- Ti2TaPt [Ama2]: DFT-r2SCAN ⟨q_Bader⟩(Ti) 1.10 e, ⟨q_Bader⟩(Ta) 0.34 e, ⟨q_Bader⟩(Pt) -2.54 e